Calculated properties

rev-vdW-DF2 predicts that the WO2 adsorbate on a tetragonal WSi2(112) slab with Si termination and a pre-existing O adlayer of 12.9 atoms nm⁻² (slab area 1.24 × 10⁻¹⁴ cm² per cell) (remark: the surface itself rearranges; the layer rearranges into a higher form than its reference, and a lower one may exist; may include a further rebuilding of the surface) has a minimum adsorbate–surface W–Si distance of 2.43 Å, a minimum W-W bond length between adsorbate and surface of 3.25 Å, a minimum adsorbate–surface O–Si distance of 1.68 Å and a length of the longest W-O bond within the adsorbed species of 1.89 Å.